Compound & Space group & Case & Theory & Remark & Isotropic ³¹P hyperfine coupling constant [MHz] & Dipolar ³¹P hyperfine coupling T (A∥ = A_iso + 2T) [MHz] \\
\hline
zinc-blende GaP & F-43m, cubic & complex formed by a Si substitutional on Ga and a missing Ga atom, charge 0, spin 1, about Cs symmetry, nucleus: P with 3 Ga at 2.35 Å, with the most spin, mean of 2 alike & PBEsol on HSE06 geometries & the isotropic part lacks core polarization; in a test radical the isotropic part was over 25% off the all-electron value & 183 & 74.8 \\
diamond-cubic Ge & Fd-3m, cubic & P–vacancy pair (E center), at the measured lattice, charge -2, spin 1/2, about Cs symmetry, nucleus: P with 3 Ge at 2.38 Å, part of the defect, 3.62 Å from the atom with the most spin & HSE & probably depends on the cell's size; sensitive to the k-mesh; the isotropic part lacks core polarization & -7.63 & 0.60 \\
zinc-blende InP & F-43m & B on In's site next to interstitial H, charge 0, spin 1/2, about C3v symmetry, nucleus: P with 1 H at 1.94 Å and 3 In at 2.54 Å, with the most spin & DD-PBE0 on HSE06 geometries & this charge is never the stable one; the isotropic part lacks core polarization & 394 & 187 \\
zinc-blende SiGe & - & complex formed by a P substitutional on Ge and the O interstitial, an ordered alloy, charge 0, spin 1/2, about Cs symmetry, nucleus: P with 1 O at 1.59 Å and 3 Si at 2.31 to 2.32 Å, part of the defect and with the most spin & HSE & this charge is never the stable one; probably depends on the cell's size; sensitive to the k-mesh; the isotropic part lacks core polarization & 360 & 32.4 \\